Computed values

Q: What does r2SCAN meta-GGA give for the (100) surface of RbGa3O5 [P212121]?
A: The surface energy is 1.0 J m⁻².

Task: estimate the r2SCAN meta-GGA result for trigonal Ti39N41 [P-3m1, no. 164].
Answer: compression modulus 294 GPa

Q: What does r2SCANh give for Bi4Ge5O14(BO3)F [Pm]?
A: The theoretical Eg (direct) is 4.41 eV, the calculated density is 6.09 g/cc and the E_compound − E_competing phases is 53 meV atom⁻¹.

Q: What does r2SCAN+U+rVV10 give for rhombohedral PbFe6(SO4)4(OH)12 [R-3m, no. 166]?
A: The elastic shear modulus is 39 GPa and the elastic modulus is 96 GPa.

Task: estimate the r2SCAN+rVV10 result for rhombohedral Ba5Bi2Te2 [R3, no. 146].
Answer: theoretical band gap Eg 1.3 eV

Q: What does r2SCANh give for triclinic PbLu15W7TcO48 [P1, no. 1]?
A: The calculated density is 9.63 g/cc and the E_compound − E_competing phases is 21 meV atom⁻¹.

Task: estimate the r2SCAN meta-GGA result for monoclinic BaLa47Ni15C [Cm, no. 8].
Answer: calculated density 6.40 g/cc, E_compound − E_competing phases 24 meV atom⁻¹, atomization energy per atom 4.27 eV per atom and electronic density of states at the Fermi level N(EF) 0.98 per eV per atom

Task: estimate the HSE06+D3 result for InAlSb2 [I-42d].
Answer: theoretical band gap Eg 1.6 eV

Q: What does HSE06 hybrid DFT give for rhombohedral K4AgBiTe [R3m, no. 160]?
A: The theoretical Eg (direct) is 1.01 eV and the bandgap calculated with spin–orbit coupling (SOC) is 0.55 eV.

Task: estimate the r2SCAN meta-GGA result for a (130)-oriented monoclinic In2GaN3 surface [Cm, no. 8] (remark: may be polar).
Answer: surface energy 1.9 J m⁻²

Q: What does r2SCAN meta-GGA give for Y2PtGe [Amm2]?
A: The magnetic moment per atom is 0.0 Bohr magnetons per atom.

Q: What does r2SCAN meta-GGA give for OsIr [P4/nmm]?
A: The formation energy is 0.0 eV per atom.

Task: estimate the r2SCAN meta-GGA result for cubic Y3Ni8 [Im-3m, no. 229].
Answer: maximum magnetic moment on an individual atom 0.42 μB, μ0M 0.11 T, magnitude of the spin polarization at the Fermi level 46 % and magnetic energy difference ΔE = E_other − EFM (lowest-energy other order) 4 meV per magnetic atom

Q: What does r2SCAN meta-GGA give for trigonal Ta6BCN [P312, no. 149]?
A: The formation energy is -0.8 eV per atom.

Q: What does HSE06 hybrid DFT give for tetragonal CaRhO3 [I4/m, no. 87]?
A: The atomic volume is 12 A^3/atom.

Q: What does r2SCAN meta-GGA give for monoclinic Ba4Sr3Y5Al3SiO18N2 [Pm, no. 6]?
A: The magnetic moment per atom is 0.0 Bohr magnetons per atom.

In experiments on BN (phase not stated), the band gap is 6.4 eV (300 K, indirect).
Q: What does HSE06 hybrid DFT give for rhombohedral BN [R3m, no. 160]?
A: The theoretical band gap Eg is 7.0 eV.

Task: estimate the RPBE result for a (110)-oriented tetragonal CaGdTl2 surface [P4/mmm, no. 123].
Answer: adsorption energy of intact N2 (RPBE) -0.22 eV

Task: estimate the HSE06 hybrid DFT result for monoclinic Lu16Zr15PO55N [Pm, no. 6].
Answer: theoretical band gap Eg 4.9 eV

Q: What does r2SCAN+rVV10 give for tetragonal SrMgSi2S6 [I4/mcm, no. 140]?
A: The calculated density is 2.54 g/cc, the E_compound − E_competing phases is 91 meV atom⁻¹ and the atomization energy per atom is 4.44 eV per atom.

Q: What does G0W0 with the Wannier-Mott model (from r2SCAN) give for MgZn4S5 [Pmn21] (remark: with the binding by the Wannier-Mott model)?
A: The theoretical G0W0+BSE optical gap is 3.72 eV and the lowest direct exciton energy (G0W0+BSE) is 3.73 eV.

Task: estimate the HSE06 hybrid DFT result for monoclinic Li3Mg2NbO6 [C2/m, no. 12].
Answer: magnetic moment per atom 0.0 Bohr magnetons per atom

Task: estimate the r2SCAN meta-GGA result for triclinic RbKPdTeO5 [P-1, no. 2].
Answer: elastic shear modulus 14 GPa and elastic modulus 38 GPa

Task: estimate the r2SCAN meta-GGA result for the (10-12) surface of B5O3N3 [P-62m].
Answer: surface energy 2.0 J m⁻²